Computed values

CaPtAl₃ (space group I4mm), neutral vacant Al site / r2SCAN with the RPA's correction / RPA-corrected E_f(V_Al): 1.58 eV